alpha-cristobalite silica in No. 92
functional: DD-PBE0
computed band gap: 10.16 eV
experiment: SiO2 (hexagonal, P3121): band gap 8.9 eV (direct)

CsHgInCl₆ in No. 149
functional: PET-MAD-S 1.6 (machine-learned potential)
lowest optical phonon at the zone centre (negative if imaginary): 34.60 cm⁻¹

CaMg2P2 in P-3m1
functional: PET-OMAD-S (machine-learned potential)
remark: without LO-TO splitting
highest zone-center phonon frequency: 323 cm-1

Ge₂Sn₄Se₅Te in No. 156, -1% (11-20) biaxial strain
functional: r2SCAN
lowest optical phonon at the zone centre (negative if imaginary): 24.30 cm⁻¹

Sc3InY2N6 in P3m1
functional: TASK
hole mass (harmonic mean over directions): 0.641 m_e

AlInWO₆ in No. 149
functional: r2SCAN
remark: without LO-TO splitting
highest zone-center phonon frequency: 849 cm-1

TaAuAl in No. 107
functional: LDA
density of states within about 0.2 eV of the Fermi level: 0.545 states/eV per atom
mean Fermi velocity: 4.015 10⁵ m/s

Nb₃Al (triniobium aluminide) in No. 123
functional: r2SCAN
lattice constant a: 3.396 Å
lattice constant c: 6.054 Å
density: 7.269 g/cm³
mean distance to the nearest neighbour: 2.836 Å
mean distance from Nb to its 8 nearest neighbours: 2.841 Å
experiment: Nb3Al (Pm-3n): density 7.2 g/cm³

Cs₂SrSn₂Se₂S₂ in No. 12
functional: optB88-vdW
computed band gap: 1.11 eV

ordered Ta₀.₂₅Nb₀.₇₅As in No. 5
functional: r2SCAN
volume: 17.5 Å³/atom

GeSnS2 in C2/m
functional: PBEsol
volume: 21.4 Å³/atom

Rb3BAs2 in C2/c
functional: r2SCAN
lowest optical phonon at the zone centre (negative if imaginary): 43.24 cm⁻¹